Simulation summary

Within r2SCAN, MgCr2Si2 in I4/mmm is found to have a B0 of 84 GPa.

AgInCr4S8 in F-43m was studied in r2SCAN, where its B0 equals 88 GPa.

Within PBEsol, orthorhombic ThTe₂ in Pnma is found to have a B0 of 70 GPa.

trigonal NiCo in P3̄m1 was studied in r2SCAN, where its B0 equals 218 GPa.

Within r2SCAN+rVV10, trigonal SnAg₂Te₃ in P3̄m1 is found to have a B0 of 62 GPa.

Tl2SnS3 in Pnma was studied in r2SCAN+rVV10, where its B0 equals 28 GPa.

Within r2SCAN, trigonal Co₄Nd₂CaSr in P3m1 is found to have a B0 of 40 GPa.

Within r2SCAN, TcFe2B in I-4 is found to have a B0 of 216 GPa.

When Al5Y3O12 (garnet, Ia-3d) is measured, the bulk modulus is 180.3 GPa. monoclinic Al₅Y₃O₁₂ in Pm was studied in r2SCAN, where its B0 equals 135 GPa.

Experiment gives ZrO2 (ZrO2 type, 7-coordinated, P21/c) a bulk modulus of 210 GPa. trigonal ZrO₂ in P3 was studied in r2SCAN, where its B0 equals 172 GPa.

orthorhombic CoYGe in Pnma was studied in PBEsol, where its B0 equals 120 GPa.

Within r2SCAN+rVV10, In3GaSb4 in I-42m is found to have a B0 of 48 GPa.